compound	symmetry	theory	remark	formation energy [eV/atom]
monoclinic C<sub>10</sub>H<sub>4</sub>As<sub>2</sub>S<sub>2</sub>	P2<sub>1</sub>/c	r2SCAN+D4	-	0.34
Ba4Te3S	Pm-3m	LDA	doubtful: it includes the strain energy of another functional's geometry	-1.81
cubic WMnFeGa	F-43m	HSE06	doubtful: it includes the strain energy of another functional's geometry	0.55
ScTiPt	P-62m	WC	doubtful: it includes the strain energy of another functional's geometry	-0.86